Task: estimate the HSE06-D3//r2SCAN+rVV10 result for CoCp2 adsorbed on α-cristobalite SiO2(101) with 2.4 OSiMe3 and 2.4 OH per nm² (coverage 0.61 per nm², intact) (remark: not checked against measurements; distant slab atoms move, so it may depend on the cell's size; one of several forms of this termination).
Answer: adsorption energy, negative when adsorption is favourable -0.48 eV

Q: What does RPBE-D3//r2SCAN+rVV10 give for CO at the CH3-terminated Si(111) surface, one CH3 per topmost Si (associative (non-dissociative) adsorption at 0.87 nm⁻²) (remark: not checked against measurements)?
A: The adsorption energy, negative when adsorption is favourable is -0.10 eV.